Calculated properties

Crystal & Space group & Method & Remark & Energy of mixing from Al4GeO8 and Sc4GeO8 in the C2/m structure [meV/atom] \\
\hline
Sc$_{2}$Al$_{2}$GeO$_{8}$ & No. 12 & r²SCAN+D3(BJ) & doubtful: it includes the strain energy of another functional's geometry & 67.68 \\
Sc$_{3}$AlGeO$_{8}$ & No. 8 & MACE-MPA-0+D3(BJ) (machine-learned potential) & doubtful: the cell and its end members may not have kept one structure & 48.31 \\
ScAl3GeO8 & Cm & MACE-MPA-0+D3(BJ) (machine-learned potential) & doubtful: the cell and its end members may not have kept one structure & 8.451 \\